Compound	Symmetry	System	Theory	Remark	Result
monoclinic ZrO2	P21/c	Cl on O's site next to Si on Zr's site, charge +1, on the O site with 3 Zr at 2.05 to 2.16 Å	r2SCAN	such values missed their lab check	initial-state ΔBE(O 1s) vs. defect-free crystal (single atom at r = 5.3 Å from defect center) 0.32 eV; initial-state ΔBE(O 1s) vs. defect-free crystal (single atom at r = 5.5 Å from defect center) 0.33 eV
monoclinic HfO$_2$	P2$_1$/c	Ag-on-Hf substitution, charge state +1	r2SCAN	such values missed their lab check	initial-state ΔBE(O 1s) vs. defect-free crystal (single atom at r = 3.4 Å from defect center) 0.23 eV; initial-state ΔBE(O 1s) vs. defect-free crystal (single atom at r = 3.6 Å from defect center) 0.22 eV; initial-state ΔBE(O 1s) vs. defect-free crystal (single atom at r = 4.3 Å from defect center) 0.49 eV
α-Al$_2$O$_3$	R$\bar{3}$c	complex of a Hf-on-Al substitution and a Hf-on-Al substitution, charge state -2	r2SCAN	such values missed their lab check	initial-state O 1s core-level binding energy shift relative to pristine bulk for an atom 3.6 Å from the defect center (3rd highest value among 3 inequivalent site types at that distance) -1.12 eV; oxygen 1s initial-state chemical shift in binding energy, referenced to the perfect lattice, for the atom with the 2nd highest value among 3 distinct kinds lying 3.6 Å from the centre of the defect -0.91 eV; initial-state O 1s core-level binding-energy shift relative to the perfect crystal (single atom 3.6 Å from the defect center, highest value among 3 inequivalent sites at that distance) -0.78 eV; initial-state ΔBE(O 1s) vs. defect-free crystal (single atom at r = 4.4 Å from defect center) -1.29 eV; initial-state ΔBE(O 1s) vs. defect-free crystal (single atom at r = 4.8 Å from defect center) -1.58 eV; initial-state ΔBE(O 1s) vs. defect-free crystal (single atom at r = 5.1 Å from defect center) -1.44 eV